DFT results

PET-OMat-S (machine-learned potential) gives Ag2Zn3Ga2 in C2/m (remark: doubtful: it relaxed to a cell whose proportions differ from the given one's by over 8%; without LO-TO splitting) a highest zone-center phonon frequency of 147 cm-1.
DFT (PBEsol) gives Sc2SbS in R-3m (remark: without LO-TO splitting) a highest zone-center phonon frequency of 309 cm-1.
DFT (PBEsol) predicts that Sc5As4Se in Immm (remark: without LO-TO splitting) has a highest zone-center phonon frequency of 262 cm-1.
SevenNet-l3i5 (machine-learned potential) predicts that Ir3Ni7 in C2/m (remark: without LO-TO splitting) has a highest zone-center phonon frequency of 273 cm-1.
EAM (force field) gives Ta2Pt in I4/mmm (remark: doubtful: it relaxed to a cell whose proportions differ from the given one's by over 8%; without LO-TO splitting) a highest zone-center phonon frequency of 133 cm-1.
PET-MAD-S 1.6 (machine-learned potential) gives Sc5Sb4S in I4/mmm (remark: without LO-TO splitting) a highest zone-center phonon frequency of 290 cm-1.
DFT (PBEsol) gives TaNb4Ge3 in I4/mcm (remark: without LO-TO splitting) a highest zone-center phonon frequency of 302 cm-1.
DFT (PBEsol) predicts that LaZn5Ga2 in Immm (remark: without LO-TO splitting) has a highest zone-center phonon frequency of 249 cm-1.